1. monoclinic Nb₂O₂F₃ (No. 15), S_O, 1 in 8: r2SCAN+D3(BJ) (remark: doubtful: it includes the strain energy of another functional's geometry) substitution energy E_sub 3.4 eV
2. hexagonal Co₃Si (No. 194), Nb_Co, 1 in 18: GGA-PBEsol substitution energy E_sub 0.2 eV
3. A15 V₃As, W_V, 1 in 24: r²SCAN (remark: doubtful) substitution energy E_sub 0.9 eV
4. tetragonal ordered Mg₀.₅Hg₀.₅SiAs₂ (No. 82), Sn_As, 1 in 20: r²SCAN substitution energy E_sub 1.7 eV
5. orthorhombic CaZrO₃, C_O (3-fold site), 1 in 24: GGA-PBEsol substitution energy E_sub 9.3 eV
6. triclinic Ge₂Si (No. 1), Bi_Ge (site 2 of 8), 1 in 16: rev-vdW-DF2 (remark: doubtful: it includes the strain energy of another functional's geometry) substitution energy E_sub 1.4 eV
7. chalcostibite CuSbS2 (Pnma), Si substituting for S (3-fold site), 1 in 16: r2SCAN+SOC (remark: doubtful) substitution energy E_sub 2.5 eV
8. PtAgCuAl9 (P4mm), Ga substituting for Al (site 9 of 9), 1 in 36: PET-MAD-S 1.6 (machine-learned potential) substitution energy E_sub 0.1 eV
9. cubic TiCu₂Al (No. 225), Cr_Ti, 1 in 8: AM05 (remark: doubtful: it includes the strain energy of another functional's geometry) substitution energy E_sub 1.7 eV
10. cubic MnNi₃S₄ (No. 215), Ag_Mn, 1 in 4: PET-OMat-S (machine-learned potential) substitution energy E_sub 4.0 eV
11. Ga2Al2P3Sb (Pm), Zn substituting for Ga (next to 3 P and 1 Sb), 1 in 8: r²SCAN substitution energy E_sub 0.6 eV
12. ZrSi2 (C2/c), In substituting for Zr, 1 in 10: r2SCAN+SOC (remark: doubtful: it includes the strain energy of another functional's geometry) substitution energy E_sub 5.1 eV
13. tetragonal VRh₆Ga (No. 123), Ru_Rh (next to 8 Rh and 4 V), 1 in 24: SevenNet-l3i5 (machine-learned potential) substitution energy E_sub 0.2 eV
14. monoclinic SrPdIn₄ (No. 11), La_Sr, 1 in 4: r²SCAN substitution energy E_sub -0.6 eV
15. orthorhombic CuSiO₃ (No. 51), Se_O (2-fold site), 1 in 18: r2SCAN+D3(BJ) (remark: not the ground state) substitution energy E_sub 4.2 eV
16. tetragonal TiNb₂Mo₃ (No. 123), Hf_Nb, 1 in 8: BEEF-vdW substitution energy E_sub 0.4 eV
17. tetragonal Ga₄SnSb₂Se (No. 121), Bi_Sb, 1 in 10: r2SCAN+D3(BJ)+SOC (remark: doubtful: it includes the strain energy of another functional's geometry) substitution energy E_sub 0.6 eV
18. tetragonal Zr₃Te (No. 123), P_Te, 1 in 8: GGA-PBEsol substitution energy E_sub -0.4 eV
19. triclinic InAl₂As₃ (No. 1), P_As (site 6 of 6), 1 in 12: TPSS (remark: doubtful: it includes the strain energy of another functional's geometry) substitution energy E_sub -0.2 eV
20. tetragonal Rh₃Pd (No. 123), Ru_Rh (next to 12 Rh), 1 in 24: HSE substitution energy E_sub -0.2 eV
21. trigonal Ba₃LaTa₂O₉ (No. 164), Sb_Ta, 1 in 6: GGA-PBEsol substitution energy E_sub 3.0 eV
22. tetragonal FeNbGe₂ (No. 129), substitutional vanadium on the niobium site, 1 in 8: r²SCAN substitution energy E_sub 0.7 eV
23. tetragonal ScTiCu₄GaAl (No. 123), Ni_Cu, 1 in 16: r2SCAN+rVV10 substitution energy E_sub -0.5 eV
24. trigonal Ta₅Mo (No. 164), W_Mo, 1 in 6: BEEF-vdW (remark: doubtful: it includes the strain energy of another functional's geometry) substitution energy E_sub 0.2 eV
25. monoclinic YSc₄GaN₆ (No. 10), O_N (site 4 of 4), 1 in 12: r²SCAN substitution energy E_sub -2.8 eV
26. A15 Nb3Si (Pm-3n), Mo substituting for Si, 1 in 8: r²SCAN substitution energy E_sub 1.0 eV
27. tetragonal PtS (No. 131), Ag_Pt, 1 in 16: HSE (remark: doubtful: it includes the strain energy of another functional's geometry) substitution energy E_sub 1.8 eV
28. monoclinic Bi₃InSe₆ (No. 8), Ti_Bi (site 2 of 3), 1 in 9: r2SCAN+D3(BJ) substitution energy E_sub -1.8 eV
29. orthorhombic ordered PbSe₀.₇₅Te₀.₂₅ (No. 44), In_Pb (site 2 of 3), 1 in 16: PET-OMAD-S (machine-learned potential) substitution energy E_sub 0.2 eV
30. orthorhombic PdHgRh₂O₆ (No. 65), S_O (2-fold site), 1 in 18: SevenNet-l3i5 (machine-learned potential) substitution energy E_sub 1.5 eV
31. monoclinic Y₃Ag₃Ga₈ (No. 12), Ca_Y (17-fold site), 1 in 6: r2SCAN+SOC (remark: doubtful: it includes the strain energy of another functional's geometry) substitution energy E_sub 0.3 eV
32. cubic Ag₄SnBi (No. 216), Sb_Bi, 1 in 4: r²SCAN substitution energy E_sub 0.2 eV